Computed values

Compound  Space group  Method  Magnetic moment [μB/atom]
Mg14InBi  #187  r²SCAN  0.00